Simulation summary

r²SCAN run on Al4CuRu in I422 finished: ΔH_f = -0.3 eV per atom
PET-MAD-S 1.6 (machine-learned potential) run on BiGe2SbTe5 in Cm finished: ΔH_f = -0.1 eV per atom
PBE+D3 run on BiSbSeTe2 in R3m (remark: doubtful: it includes the strain energy of another functional's geometry) finished: ΔH_f = -0.2 eV per atom
BLYP run on rock-salt CSc in Fm-3m (remark: doubtful: it includes the strain energy of another functional's geometry) finished: ΔH_f = -0.5 eV per atom
PBEsol run on HfN4Nb3 in Pm-3m finished: ΔH_f = -1.4 eV per atom
rev-vdW-DF2 run on MnHgSeTe in P3m1 (remark: not the ground state; doubtful: it includes the strain energy of another functional's geometry) finished: ΔH_f = -0.1 eV per atom
PBEsol run on GaB3N2P2 in Cm finished: ΔH_f = -0.2 eV per atom
SevenNet-0 (machine-learned potential) run on C3Nb2Ti in Immm finished: ΔH_f = -0.7 eV per atom
MACE-MPA-0 (machine-learned potential) run on Ge5Si in I-4m2 finished: ΔH_f = 0.0 eV per atom
MACE-MPA-0 (machine-learned potential) run on BiLaOSSe, 2D sheet finished: ΔH_f = -1.8 eV per atom
PBE run on Al5As6Ga2P in Cm finished: ΔH_f = -0.5 eV per atom
PBE run on Ge2N4Si in P21/m finished: ΔH_f = -0.4 eV per atom
PBE run on Si4TaW in Cmmm (remark: doubtful: it includes the strain energy of another functional's geometry) finished: ΔH_f = -0.3 eV per atom
LDA run on MoSi2Ti in Imm2 (remark: doubtful: it includes the strain energy of another functional's geometry) finished: ΔH_f = -0.4 eV per atom
r²SCAN run on L10 FeNi in P4/mmm finished: ΔH_f = -0.1 eV per atom
PBE run on BiSbSe2Te, 2D sheet finished: ΔH_f = -0.2 eV per atom
PBEsol run on AuNiSn8 in C222 (remark: doubtful: it includes the strain energy of another functional's geometry) finished: ΔH_f = -0.1 eV per atom
rev-vdW-DF2 run on Ba4BiAs in Cmcm finished: ΔH_f = -0.8 eV per atom
PET-OMat-S (machine-learned potential) run on Ge3Sb6Se2STe9, sheet finished: ΔH_f = -0.1 eV per atom
LDA run on Al5In2N8Sc in P2/m (remark: doubtful: it includes the strain energy of another functional's geometry) finished: ΔH_f = -1.4 eV per atom
PW91 run on Li2SnN2 in P-3m1 finished: ΔH_f = -0.4 eV per atom
SCAN run on BiP in R3m (remark: doubtful: it includes the strain energy of another functional's geometry) finished: ΔH_f = 0.2 eV per atom
LDA run on Mn3Al in Fm-3m (remark: not the ground state; doubtful: it includes the strain energy of another functional's geometry) finished: ΔH_f = 0.0 eV per atom
PBEsol run on CdSeTe3Zn3 in R3m finished: ΔH_f = -0.4 eV per atom
SevenNet-l3i5 (machine-learned potential) run on Cu2FN in P-4m2 finished: ΔH_f = -0.1 eV per atom
MACE-MPA-0 (machine-learned potential) run on CoMn2NiP2 in Pmn21 finished: ΔH_f = -0.6 eV per atom
SevenNet-0 (machine-learned potential) run on Cu2IrO6Os in R-3 finished: ΔH_f = -0.7 eV per atom
LDA run on scotlandite (O3PbS) finished: ΔH_f = -1.6 eV per atom; vs experimental value: O3PbS (phase not stated): formation enthalpy -669.9 kJ/mol (298 K)
PBE run on WC-type NTa finished: ΔH_f = -1.1 eV per atom; vs experimental value: NTa (phase not stated): formation enthalpy -58.2 kcal/mol (298 K)
SCAN run on C2Ge2PbTa3 in Cmm2 (remark: doubtful: it includes the strain energy of another functional's geometry) finished: ΔH_f = 0.5 eV per atom
r²SCAN run on Zn2SnGeN4 in Pc (remark: doubtful: it includes the strain energy of another functional's geometry) finished: ΔH_f = -0.2 eV per atom
revPBE run on MoS4Sn in P21/m (remark: doubtful: it includes the strain energy of another functional's geometry) finished: ΔH_f = -0.3 eV per atom